When tetragonal BK3P2 [P4_2/mnm, no. 136] is calculated with PBE, the density is 1.62 g/cm³, the energy above competing phases is 85 meV/atom and the cohesive energy is 2.97 eV/atom. When BK3P2 (monoclinic) is measured, the density is 1.802 g/cm³ (single crystal, X-ray density). We ran r2SCAN+U on KMnHP3O10 [P-1] and found that its density is 2.74 g/cm³ and its energy above competing phases is -5 meV/atom.